DFT results

Calculations on Mg2HfZn3 (1 1 0) (space group P4/mmm, #123) (thickness t = 8.9 Å) with mBEEF yield a N(E) within ~0.2 eV of EF of 0.471 states/eV per atom.
With GGA-PBEsol, we obtain for RhCo2 (space group Fd-3m, #227) a N(E) within ~0.4 eV of EF of 1.186 states/eV per atom, a spin polarization around the Fermi energy of -66.33 % and a maximum local spin moment of 1.904 Bohr magnetons.
Calculations on Sc3Au2CuZn3 (space group P-62m, #189) with vdW-DF yield a N(E) within ~0.2 eV of EF of 0.669 states/eV per atom.
Calculations on Nb2RuAl3 (space group P63/mmc, #194) with MGGAC yield a N(E) within ~0.4 eV of EF of 0.610 states/eV per atom.
Calculations on Pt2AuZn7 (11-20) (space group P3m1, #156) (thickness t = 8.5 Å) with GGA-PBEsol yield a computed band-gap energy of 0.0 eV.
Calculations on Hf2S (11-20) (space group P63/mmc, #194) (thickness t = 8.4 Å) with r2SCAN meta-GGA yield a work function Φ of 3.4 eV.
Calculations on the (100) surface of Zr2Sn (space group Pnma) (8.9 Å film) with HSE06 hybrid DFT (remark: doubtful: it includes the strain energy of another functional's geometry) yield a surface formation energy of 1.8 J m-2.
With AM05, we obtain for ordered Mg0.125Cd0.625Hg0.25Te (space group Pm, #6) a N(E) within ~0.4 eV of EF of 0.393 states/eV per atom.
Calculations on KHgS (0 0 1) (space group C2/m, #12) (thickness t = 14.2 Å) with optB88-vdW (remark: doubtful: it includes the strain energy of another functional's geometry) yield a surface formation energy of 0.3 J m-2.
With MACE-MPA-0+D3(BJ) (machine-learned potential), we obtain for CdZn5O6 (space group Cm, #8) an E_f of -1.5 eV atom⁻¹.
Calculations on BaAl2Te4 (space group P4/nbm, #125) with WC (remark: doubtful: it includes the strain energy of another functional's geometry) yield an E_f of -0.9 eV atom⁻¹.
With GGA-PBEsol, we obtain for ordered ZnP0.5As1.5 (space group Cmc21, #36) an E_f of 0.0 eV atom⁻¹.
With GGA-PBEsol, we obtain for the neutral V_Al defect in MgLaCoAl2 (space group P4/mmm, #123) (30 atoms per supercell) a N(E) within ~0.4 eV of EF of 0.544 states/eV per atom.
Calculations on TaNb4Si3 (space group I4/mcm, #140) with BEEF-vdW yield a computed band-gap energy of 0.0 eV.
Calculations on CrRu3 (space group Pmmn, #59) with GGA-PBEsol yield a computed band-gap energy of 0.0 eV.
Calculations on K2TlAgH4 (space group Imm2, #44) with GGA-PBEsol yield a strong-absorption edge at α = 10 × 10⁴ cm⁻¹ of 2.007 eV, an optical reflectivity at a wavelength of 589 nm of 41.69 %, an index of refraction at 589 nm of 4.452, an optical extinction coefficient at a wavelength of 589 nm of 0.903, an index of refraction at 193 nm of 1.142 and an optical extinction coefficient at a wavelength of 193 nm of 1.104.